[rev-vdW-DF2] pseudomorphic Hf on monolayer WSe2 (remark: the same calculation in r2SCAN+rVV10 missed its lab check on wetting): formation energy per atom of monolayer 1 relative to the unstrained bulk metal (negative = wetting) = 1.73 eV, energy per atom to add ML 2, referenced to strain-free bulk metal = -0.42 eV, energy per atom to add ML 3, referenced to strain-free bulk metal = 0.14 eV, change in surface energy on adding the first monolayer, relative to the bulk metal = 2.94 J/m2, Eb per atom at 1 ML vs. free atoms (positive = bound) = 4.75 eV
[TASK on r2SCAN+rVV10 geometries] 2H-WS2 (P63/mmc) with Nb on 3.12% of the W sites (5.7×10²⁰ cm⁻³), bulk layered crystal, periodic array of neutral dopants, at the undoped r2SCAN+rVV10 lattice, no spin-orbit coupling (remark: the same calculation in HSE06 missed its lab check): calculated Δ(EC − EV) of the pristine host with the same density p of jellium-compensated holes = 0.004 eV, optical effective mass of the undoped host with the same number of holes in a jellium background = 0.740 m_0, unscreened free-carrier plasma energy of the dopant-free host under p-type jellium doping to the same carrier concentration = 1.03 eV
[transition-state theory on rev-vdW-DF2//r2SCAN+rVV10] a-Si3N4 surface bearing 4.3 NH2 groups and 4.3 NH groups per nm², reaction NH2* + CF3COOH → O2CCF3* + NH3, lateral cell area 1.16 nm², under 10 Pa of gas (remark: this method missed its lab check on sticking probabilities; its edge-sharing tetrahedra may be unusually reactive; one patch of a glass that a learned potential made; the slab has a lower form): Ea(from adsorbed state, 250 °C) in the Arrhenius rate law = 0.61 eV, log10 of the first-order rate constant for reaction of the adsorbed species, in s⁻¹, at 250 °C = 6.7, log10 of the reverse rate constant in s⁻¹ at 250 °C = 2.7, log10 of the reactive sticking coefficient at 250 °C = -3.2
[r2SCAN on HSE06 geometries] diamond cubic Si (space group Fd-3m), B on Si's site next to In on Si's site, charge -1, spin 1/2, about C3v symmetry, nucleus: Si with 4 Si at 2.36 to 2.39 Å, 3.54 Å from the atom with the most spin, mean of 3 alike (remark: the isotropic part lacks core polarization): Si-29 contact hyperfine constant = -34.4 MHz, ²⁹Si dipolar hyperfine coupling T (A∥ = a_iso + 2T) = -6.52 MHz
[RPBE on r2SCAN geometries] WSi2 (tungsten silicide) (space group I4/mmm), 1/2[1-11](110) slip, slip between atomic layers 2.34 Å apart, 3% tension along the plane normal, energies as enthalpies at fixed normal stress (remark: not checked against measurements): unstable stacking-fault energy, also relaxed sideways = 1501 mJ/m²
[r2SCAN-D4//ωB97X-D3(BJ)] formation of the CH3CH⁺/F⁻ ion pair (cation rearranged) in electron collisions with free CH3CHF molecules, parent molecule: 1-fluoroethyl radical (remark: not checked against measurements): thermodynamic threshold energy at 0 K = 9.33 eV
[transition-state theory on ωB97M(2)//PBE0-D3(BJ)] the gas-phase reaction Zr(MeCp)2Me(OMe) + NH3 → Zr(MeCp)Me(NH2)(OMe) + MeCpH (remark: not checked against measurements; the barrier from the reactants' complex may be much higher): log10 k_eff (s⁻¹) per molecule at 100 Pa co-reactant pressure and 200 °C = -14.4, log10 k_eff (s⁻¹) per molecule at 100 Pa co-reactant pressure and 300 °C = -11.5, log10 k_eff (s⁻¹) per molecule at 100 Pa co-reactant pressure and 400 °C = -9.4
[RPBE] C54-TiSi2, P replacing Si (remark: not checked against measurements): lowest eigenvalue of the elastic dipole tensor (positive for lattice expansion) = -2.8 eV, intermediate principal elastic dipole component (sign convention: positive = expansive) = -1.0 eV, largest principal value of the elastic dipole tensor (positive for lattice expansion) = -0.7 eV